First-principles data

gaseous MoSF, name: fluorosulfidomolybdenum by binary-encounter-Bethe (BEB) theory on Hartree-Fock orbitals with an ωB97M-V threshold (remark: not checked against measurements; Hartree-Fock's electronic state may differ from DFT's) → total cross section for ionization by electron impact at 10 eV 0.144 Å², total cross section for ionization by electron impact at 12 eV 0.520 Å², total cross section for ionization by electron impact at 15 eV 1.76 Å², total cross section for ionization by electron impact at 20 eV 3.73 Å², total cross section for ionization by electron impact at 30 eV 6.35 Å², total cross section for ionization by electron impact at 50 eV 8.36 Å²
gaseous AsH2Ph, name: phenylarsine by binary-encounter-Bethe (BEB) theory on Hartree-Fock orbitals with an ωB97M-V threshold (remark: not checked against measurements) → total cross section for ionization by electron impact at 10 eV 0.309 Å², total cross section for ionization by electron impact at 12 eV 1.41 Å², total cross section for ionization by electron impact at 15 eV 3.37 Å², total cross section for ionization by electron impact at 20 eV 7.06 Å², total cross section for ionization by electron impact at 30 eV 12.3 Å², total cross section for ionization by electron impact at 50 eV 16.4 Å²
gaseous Pt(CO)2(NH3), name: amminedicarbonylplatinum by binary-encounter-Bethe (BEB) theory on Hartree-Fock orbitals with an ωB97M-V threshold (remark: not checked against measurements; Hartree-Fock's electronic state may differ from DFT's) → total cross section for ionization by electron impact at 10 eV 0.367 Å², total cross section for ionization by electron impact at 12 eV 1.25 Å², total cross section for ionization by electron impact at 15 eV 2.65 Å², total cross section for ionization by electron impact at 20 eV 5.15 Å², total cross section for ionization by electron impact at 30 eV 9.58 Å², total cross section for ionization by electron impact at 50 eV 13.5 Å²
gaseous YOCl, name: chlorooxoyttrium by binary-encounter-Bethe (BEB) theory on Hartree-Fock orbitals with an ωB97M-V threshold (remark: not checked against measurements; Hartree-Fock's electronic state may differ from DFT's) → total cross section for ionization by electron impact at 10 eV 0.0781 Å², total cross section for ionization by electron impact at 12 eV 0.600 Å², total cross section for ionization by electron impact at 15 eV 2.30 Å², total cross section for ionization by electron impact at 20 eV 4.61 Å², total cross section for ionization by electron impact at 30 eV 7.25 Å², total cross section for ionization by electron impact at 50 eV 9.36 Å²
gaseous Ph, name: phenyl radical by binary-encounter-Bethe (BEB) theory on Hartree-Fock orbitals with an ωB97M-V threshold (remark: not checked against measurements) → total cross section for ionization by electron impact at 10 eV 0.183 Å², total cross section for ionization by electron impact at 12 eV 0.867 Å², total cross section for ionization by electron impact at 15 eV 2.01 Å², total cross section for ionization by electron impact at 20 eV 4.42 Å², total cross section for ionization by electron impact at 30 eV 8.20 Å², total cross section for ionization by electron impact at 50 eV 11.5 Å²
gaseous MnF, name: manganese monofluoride by binary-encounter-Bethe (BEB) theory on Hartree-Fock orbitals with an ωB97M-V threshold (remark: not checked against measurements; Hartree-Fock's electronic state may differ from DFT's) → total cross section for ionization by electron impact at 10 eV 0.327 Å², total cross section for ionization by electron impact at 12 eV 0.628 Å², total cross section for ionization by electron impact at 15 eV 1.01 Å², total cross section for ionization by electron impact at 20 eV 1.84 Å², total cross section for ionization by electron impact at 30 eV 3.04 Å², total cross section for ionization by electron impact at 50 eV 4.03 Å²
gaseous PtMe3(OH), name: hydroxotrimethylplatinum by binary-encounter-Bethe (BEB) theory on Hartree-Fock orbitals with an ωB97M-V threshold (remark: not checked against measurements; Hartree-Fock's electronic state may differ from DFT's) → total cross section for ionization by electron impact at 10 eV 0.149 Å², total cross section for ionization by electron impact at 12 eV 0.468 Å², total cross section for ionization by electron impact at 15 eV 1.78 Å², total cross section for ionization by electron impact at 20 eV 5.30 Å², total cross section for ionization by electron impact at 30 eV 10.6 Å², total cross section for ionization by electron impact at 50 eV 15.2 Å²
gaseous CHCl2I, name: dichloroiodomethane by binary-encounter-Bethe (BEB) theory on Hartree-Fock orbitals with an ωB97M-V threshold (remark: not checked against measurements) → total cross section for ionization by electron impact at 10 eV 0.0401 Å², total cross section for ionization by electron impact at 12 eV 0.723 Å², total cross section for ionization by electron impact at 15 eV 2.56 Å², total cross section for ionization by electron impact at 20 eV 5.70 Å², total cross section for ionization by electron impact at 30 eV 9.77 Å², total cross section for ionization by electron impact at 50 eV 12.8 Å²
gaseous AlMe2(acac), name: (acetylacetonato)dimethylaluminium by binary-encounter-Bethe (BEB) theory on Hartree-Fock orbitals with an ωB97M-V threshold (remark: not checked against measurements) → total cross section for ionization by electron impact at 10 eV 0.228 Å², total cross section for ionization by electron impact at 12 eV 0.836 Å², total cross section for ionization by electron impact at 15 eV 2.53 Å², total cross section for ionization by electron impact at 20 eV 7.05 Å², total cross section for ionization by electron impact at 30 eV 14.2 Å², total cross section for ionization by electron impact at 50 eV 20.4 Å²
gaseous IrHCl3, name: trichlorohydridoiridium by binary-encounter-Bethe (BEB) theory on Hartree-Fock orbitals with an ωB97M-V threshold (remark: not checked against measurements; its ionization threshold is unsure; Hartree-Fock's electronic state may differ from DFT's) → total cross section for ionization by electron impact at 10 eV 0.0204 Å², total cross section for ionization by electron impact at 12 eV 0.186 Å², total cross section for ionization by electron impact at 15 eV 1.39 Å², total cross section for ionization by electron impact at 20 eV 4.64 Å², total cross section for ionization by electron impact at 30 eV 9.25 Å², total cross section for ionization by electron impact at 50 eV 13.1 Å²
gaseous GaHEt2, name: diethylhydridogallium by binary-encounter-Bethe (BEB) theory on Hartree-Fock orbitals with an ωB97M-V threshold (remark: not checked against measurements) → total cross section for ionization by electron impact at 10 eV 0.133 Å², total cross section for ionization by electron impact at 12 eV 0.639 Å², total cross section for ionization by electron impact at 15 eV 1.94 Å², total cross section for ionization by electron impact at 20 eV 5.30 Å², total cross section for ionization by electron impact at 30 eV 10.1 Å², total cross section for ionization by electron impact at 50 eV 14.0 Å²
gaseous AsH(tBu), name: (tert-butyl)hydridoarsenic by binary-encounter-Bethe (BEB) theory on Hartree-Fock orbitals with an ωB97M-V threshold (remark: not checked against measurements) → total cross section for ionization by electron impact at 10 eV 0.326 Å², total cross section for ionization by electron impact at 12 eV 1.00 Å², total cross section for ionization by electron impact at 15 eV 2.52 Å², total cross section for ionization by electron impact at 20 eV 5.89 Å², total cross section for ionization by electron impact at 30 eV 10.7 Å², total cross section for ionization by electron impact at 50 eV 14.4 Å²
gaseous NiH, name: nickel monohydride by binary-encounter-Bethe (BEB) theory on Hartree-Fock orbitals with an ωB97M-V threshold (remark: not checked against measurements; Hartree-Fock's electronic state may differ from DFT's) → total cross section for ionization by electron impact at 10 eV 0.208 Å², total cross section for ionization by electron impact at 12 eV 0.572 Å², total cross section for ionization by electron impact at 15 eV 1.19 Å², total cross section for ionization by electron impact at 20 eV 2.02 Å², total cross section for ionization by electron impact at 30 eV 3.06 Å², total cross section for ionization by electron impact at 50 eV 3.72 Å²
gaseous LiH, name: lithium hydride by binary-encounter-Bethe (BEB) theory on Hartree-Fock orbitals with an ωB97M-V threshold (remark: not checked against measurements) → total cross section for ionization by electron impact at 10 eV 0.668 Å², total cross section for ionization by electron impact at 12 eV 1.35 Å², total cross section for ionization by electron impact at 15 eV 2.11 Å², total cross section for ionization by electron impact at 20 eV 2.86 Å², total cross section for ionization by electron impact at 30 eV 3.40 Å², total cross section for ionization by electron impact at 50 eV 3.36 Å²
gaseous Rh(CO)(NO), name: carbonyl(nitrosyl)rhodium by binary-encounter-Bethe (BEB) theory on Hartree-Fock orbitals with an ωB97M-V threshold (remark: not checked against measurements; its ionization threshold is unsure; Hartree-Fock's electronic state may differ from DFT's) → total cross section for ionization by electron impact at 10 eV 0.209 Å², total cross section for ionization by electron impact at 12 eV 0.791 Å², total cross section for ionization by electron impact at 15 eV 1.92 Å², total cross section for ionization by electron impact at 20 eV 3.67 Å², total cross section for ionization by electron impact at 30 eV 6.83 Å², total cross section for ionization by electron impact at 50 eV 9.77 Å²
gaseous APTES, name: (3-aminopropyl)triethoxysilane by binary-encounter-Bethe (BEB) theory on Hartree-Fock orbitals with an ωB97M-V threshold (remark: not checked against measurements) → total cross section for ionization by electron impact at 10 eV 0.164 Å², total cross section for ionization by electron impact at 12 eV 0.513 Å², total cross section for ionization by electron impact at 15 eV 2.57 Å², total cross section for ionization by electron impact at 20 eV 8.96 Å², total cross section for ionization by electron impact at 30 eV 19.7 Å², total cross section for ionization by electron impact at 50 eV 29.4 Å²
gaseous GeCl3(OPh), name: trichloro(phenoxy)germane by binary-encounter-Bethe (BEB) theory on Hartree-Fock orbitals with an ωB97M-V threshold (remark: not checked against measurements) → total cross section for ionization by electron impact at 10 eV 0.246 Å², total cross section for ionization by electron impact at 12 eV 0.920 Å², total cross section for ionization by electron impact at 15 eV 2.79 Å², total cross section for ionization by electron impact at 20 eV 7.91 Å², total cross section for ionization by electron impact at 30 eV 15.7 Å², total cross section for ionization by electron impact at 50 eV 22.6 Å²
gaseous BBrI, name: bromoiodoboron by binary-encounter-Bethe (BEB) theory on Hartree-Fock orbitals with an ωB97M-V threshold (remark: not checked against measurements) → total cross section for ionization by electron impact at 10 eV 0.285 Å², total cross section for ionization by electron impact at 12 eV 0.978 Å², total cross section for ionization by electron impact at 15 eV 2.79 Å², total cross section for ionization by electron impact at 20 eV 5.62 Å², total cross section for ionization by electron impact at 30 eV 8.84 Å², total cross section for ionization by electron impact at 50 eV 10.8 Å²
gaseous Bi(vinyl)3, name: trivinylbismuth by binary-encounter-Bethe (BEB) theory on Hartree-Fock orbitals with an ωB97M-V threshold (remark: not checked against measurements) → total cross section for ionization by electron impact at 10 eV 0.399 Å², total cross section for ionization by electron impact at 12 eV 1.92 Å², total cross section for ionization by electron impact at 15 eV 4.46 Å², total cross section for ionization by electron impact at 20 eV 8.66 Å², total cross section for ionization by electron impact at 30 eV 14.6 Å², total cross section for ionization by electron impact at 50 eV 19.0 Å²
gaseous GaCl2(NHtBu), name: (tert-butylamido)dichlorogallium by binary-encounter-Bethe (BEB) theory on Hartree-Fock orbitals with an ωB97M-V threshold (remark: not checked against measurements) → total cross section for ionization by electron impact at 10 eV 0.112 Å², total cross section for ionization by electron impact at 12 eV 0.388 Å², total cross section for ionization by electron impact at 15 eV 2.05 Å², total cross section for ionization by electron impact at 20 eV 6.73 Å², total cross section for ionization by electron impact at 30 eV 13.6 Å², total cross section for ionization by electron impact at 50 eV 19.4 Å²
gaseous BeCl, name: beryllium monochloride by binary-encounter-Bethe (BEB) theory on Hartree-Fock orbitals with an ωB97M-V threshold (remark: not checked against measurements) → total cross section for ionization by electron impact at 10 eV 0.209 Å², total cross section for ionization by electron impact at 12 eV 0.492 Å², total cross section for ionization by electron impact at 15 eV 1.22 Å², total cross section for ionization by electron impact at 20 eV 2.63 Å², total cross section for ionization by electron impact at 30 eV 4.22 Å², total cross section for ionization by electron impact at 50 eV 5.27 Å²
gaseous Ga(allyl)3, name: tris(allyl)gallium by binary-encounter-Bethe (BEB) theory on Hartree-Fock orbitals with an ωB97M-V threshold (remark: not checked against measurements) → total cross section for ionization by electron impact at 10 eV 0.675 Å², total cross section for ionization by electron impact at 12 eV 1.81 Å², total cross section for ionization by electron impact at 15 eV 4.18 Å², total cross section for ionization by electron impact at 20 eV 9.40 Å², total cross section for ionization by electron impact at 30 eV 17.3 Å², total cross section for ionization by electron impact at 50 eV 23.8 Å²
gaseous P(iPr)Cl2, name: dichloro(isopropyl)phosphine by binary-encounter-Bethe (BEB) theory on Hartree-Fock orbitals with an ωB97M-V threshold (remark: not checked against measurements) → total cross section for ionization by electron impact at 10 eV 0.113 Å², total cross section for ionization by electron impact at 12 eV 0.492 Å², total cross section for ionization by electron impact at 15 eV 1.97 Å², total cross section for ionization by electron impact at 20 eV 5.89 Å², total cross section for ionization by electron impact at 30 eV 11.5 Å², total cross section for ionization by electron impact at 50 eV 16.2 Å²
gaseous RuBr(CO)3, name: bromotricarbonylruthenium by binary-encounter-Bethe (BEB) theory on Hartree-Fock orbitals with an ωB97M-V threshold (remark: not checked against measurements; Hartree-Fock's electronic state may differ from DFT's) → total cross section for ionization by electron impact at 10 eV 0.312 Å², total cross section for ionization by electron impact at 12 eV 1.16 Å², total cross section for ionization by electron impact at 15 eV 3.01 Å², total cross section for ionization by electron impact at 20 eV 5.80 Å², total cross section for ionization by electron impact at 30 eV 10.7 Å², total cross section for ionization by electron impact at 50 eV 15.0 Å²
gaseous SiCpH, name: (cyclopentadienyl)hydridosilicon by binary-encounter-Bethe (BEB) theory on Hartree-Fock orbitals with an ωB97M-V threshold (remark: not checked against measurements) → total cross section for ionization by electron impact at 10 eV 0.747 Å², total cross section for ionization by electron impact at 12 eV 2.05 Å², total cross section for ionization by electron impact at 15 eV 3.80 Å², total cross section for ionization by electron impact at 20 eV 6.92 Å², total cross section for ionization by electron impact at 30 eV 11.3 Å², total cross section for ionization by electron impact at 50 eV 14.6 Å²
gaseous Fe(C2H4)(CO)4, name: tetracarbonyl(ethylene)iron by binary-encounter-Bethe (BEB) theory on Hartree-Fock orbitals with an ωB97M-V threshold (remark: not checked against measurements; its ionization threshold is unsure; Hartree-Fock's electronic state may differ from DFT's) → total cross section for ionization by electron impact at 10 eV 0.244 Å², total cross section for ionization by electron impact at 12 eV 0.625 Å², total cross section for ionization by electron impact at 15 eV 1.45 Å², total cross section for ionization by electron impact at 20 eV 3.73 Å², total cross section for ionization by electron impact at 30 eV 9.17 Å², total cross section for ionization by electron impact at 50 eV 14.8 Å²
gaseous AlH2(nBu), name: butyldihydridoaluminium by binary-encounter-Bethe (BEB) theory on Hartree-Fock orbitals with an ωB97M-V threshold (remark: not checked against measurements) → total cross section for ionization by electron impact at 10 eV 0.0723 Å², total cross section for ionization by electron impact at 12 eV 0.541 Å², total cross section for ionization by electron impact at 15 eV 2.01 Å², total cross section for ionization by electron impact at 20 eV 5.41 Å², total cross section for ionization by electron impact at 30 eV 10.2 Å², total cross section for ionization by electron impact at 50 eV 13.9 Å²
gaseous GeH2(CF3), name: dihydrido(trifluoromethyl)germanium by binary-encounter-Bethe (BEB) theory on Hartree-Fock orbitals with an ωB97M-V threshold (remark: not checked against measurements) → total cross section for ionization by electron impact at 10 eV 0.0793 Å², total cross section for ionization by electron impact at 12 eV 0.308 Å², total cross section for ionization by electron impact at 15 eV 0.812 Å², total cross section for ionization by electron impact at 20 eV 1.96 Å², total cross section for ionization by electron impact at 30 eV 4.40 Å², total cross section for ionization by electron impact at 50 eV 6.80 Å²
gaseous Se(NH2)2, name: diamidoselenium by binary-encounter-Bethe (BEB) theory on Hartree-Fock orbitals with an ωB97M-V threshold (remark: not checked against measurements) → total cross section for ionization by electron impact at 10 eV 0.271 Å², total cross section for ionization by electron impact at 12 eV 0.844 Å², total cross section for ionization by electron impact at 15 eV 2.02 Å², total cross section for ionization by electron impact at 20 eV 3.89 Å², total cross section for ionization by electron impact at 30 eV 6.58 Å², total cross section for ionization by electron impact at 50 eV 8.73 Å²
gaseous InCl(OMe), name: chloro(methoxo)indium by binary-encounter-Bethe (BEB) theory on Hartree-Fock orbitals with an ωB97M-V threshold (remark: not checked against measurements) → total cross section for ionization by electron impact at 10 eV 0.132 Å², total cross section for ionization by electron impact at 12 eV 0.385 Å², total cross section for ionization by electron impact at 15 eV 1.68 Å², total cross section for ionization by electron impact at 20 eV 4.09 Å², total cross section for ionization by electron impact at 30 eV 7.40 Å², total cross section for ionization by electron impact at 50 eV 10.4 Å²
gaseous GeMe3(CH2tBu), name: trimethyl(neopentyl)germane by binary-encounter-Bethe (BEB) theory on Hartree-Fock orbitals with an ωB97M-V threshold (remark: not checked against measurements) → total cross section for ionization by electron impact at 10 eV 0.0831 Å², total cross section for ionization by electron impact at 12 eV 0.633 Å², total cross section for ionization by electron impact at 15 eV 2.60 Å², total cross section for ionization by electron impact at 20 eV 8.45 Å², total cross section for ionization by electron impact at 30 eV 17.0 Å², total cross section for ionization by electron impact at 50 eV 24.0 Å²
gaseous SiCl(OMe)2, name: chlorodimethoxosilicon by binary-encounter-Bethe (BEB) theory on Hartree-Fock orbitals with an ωB97M-V threshold (remark: not checked against measurements) → total cross section for ionization by electron impact at 10 eV 0.237 Å², total cross section for ionization by electron impact at 12 eV 0.465 Å², total cross section for ionization by electron impact at 15 eV 1.48 Å², total cross section for ionization by electron impact at 20 eV 4.17 Å², total cross section for ionization by electron impact at 30 eV 8.66 Å², total cross section for ionization by electron impact at 50 eV 12.7 Å²